DFT results

ordered Zr$_{0.5}$Ti$_{2.5}$S$_{4}$ (Cmmm), +3% strain along the [001] axis, no transverse cell relaxation by r2SCAN -> N(E) within ~0.4 eV of E$_{F}$ 0.758 states/eV per atom, uniaxial stress σ (positive in tension) 5.802 GPa
Nb$_{4}$WCr$_{3}$N$_{4}$ (Amm2) by r2SCAN+rVV10 -> N(E) within ~0.4 eV of E$_{F}$ 0.348 states/eV per atom
Nb$_{3}$WTi$_{2}$C$_{6}$ (C2/m) by PBEsol -> N(E) within ~0.4 eV of E$_{F}$ 0.345 states/eV per atom
anticotunnite Mg$_{2}$Si by PBEsol+D3(BJ) -> N(E) within ~0.4 eV of E$_{F}$ 0.224 states/eV per atom
IrPt$_{4}$Ni$_{3}$Si$_{4}$ (Pm) by BEEF-vdW -> N(E) within ~0.4 eV of E$_{F}$ 0.252 states/eV per atom
HfPd$_{3}$Te$_{2}$Se$_{6}$ (P1), lattice fixed to that of PtPd$_{3}$Te$_{2}$Se$_{6}$ by r2SCAN -> N(E) within ~0.4 eV of E$_{F}$ 0.346 states/eV per atom
Mn$_{2}$Ti$_{3}$GaS$_{8}$ (R$\bar{3}$m) by r2SCAN (remark: not the ground state) -> N(E) within ~0.4 eV of E$_{F}$ 0.497 states/eV per atom, spin polarization near E$_{F}$ 53.43 %, maximum atom-resolved spin moment 4.277 μB
Zr$_{2}$NbSnS$_{8}$ (P2/m) by HSE06+D3(BJ) -> N(E) within ~0.4 eV of E$_{F}$ 0.185 states/eV per atom
Mn2IrCo2PtAl2 (Imma) by PBEsol -> N(E) within ~0.4 eV of E$_{F}$ 0.407 states/eV per atom, spin polarization near E$_{F}$ 59.56 %, maximum atom-resolved spin moment 3.194 μB
4Hb-TaS2 (P63/mmc), +1.5% biaxial strain in the (0001) plane by rev-vdW-DF2 -> N(E) within ~0.4 eV of E$_{F}$ 0.547 states/eV per atom, ΔE vs. the undeformed cell 6.177 meV per atom, average in-plane normal stress (+ tensile, − compressive) 3.426 GPa
Sr$_{2}$LaMn$_{2}$O$_{7}$ (I4mm), NM calculation by rSCAN -> N(E) within ~0.4 eV of E$_{F}$ 0.807 states/eV per atom
Sc$_{4}$NiIn$_{3}$ (P4/mmm), FM state by LDA -> N(E) within ~0.4 eV of E$_{F}$ 0.809 states/eV per atom, maximum atom-resolved spin moment 0.000 μB
Hf2FeAl (P4/mmm), spins 120° spiral by AM05 -> N(E) within ~0.4 eV of E$_{F}$ 0.846 states/eV per atom, maximum atom-resolved spin moment 0.780 μB, total energy with respect to the ferromagnetically initialised state 83.46 meV per Fe atom
W$_{4}$Cr$_{9}$ (R$\bar{3}$m), -1.6% equibiaxial strain in (0001) by r2SCAN -> N(E) within ~0.4 eV of E$_{F}$ 1.008 states/eV per atom, average in-plane normal stress (+ tensile, − compressive) -9.070 GPa
TaCoSe$_{2}$ (P2$_{1}$/c), at 6 GPa by rev-vdW-DF2 -> N(E) within ~0.4 eV of E$_{F}$ 0.684 states/eV per atom
Hf$_{5}$SSe$_{5}$Te$_{4}$ (P3m1) by r2SCAN -> N(E) within ~0.4 eV of E$_{F}$ 0.201 states/eV per atom